First-principles data

Within r²SCAN, WNi (space group #11) is found to have a calculated density of 15.43 g/cm^3, a signed distance to the hull of all other phases (positive above) of 107 meV/atom, a cohesive energy per atom of 6.25 eV atom⁻¹ and a DOS at the Fermi level of 0.84 per eV per atom.